| compound | space group | system | functional | remark | surface energy σ [J m⁻²] |
|---|---|---|---|---|---|
| GaF3 | R-3c | (10-10) surface, 4.3 Å film | r²SCAN | doubtful: the cells may differ in a second way, such as a distortion that only some of them made, so their differences needn't come from the stated change | 0.6 |